First-principles data

a Si dangling bond (backed by three Si) with N in place of the Si near the interface of nitrided SiO2 on Si(001), 1.4 Å into the Si from interface 1
functional: DFT-HSE06
remark: one site in one model; not checked against measurements
passivation reaction energy (negative if exothermic) exchanging atoms with N2 molecules and Si (Fermi level at mid-gap of Si): -0.79 eV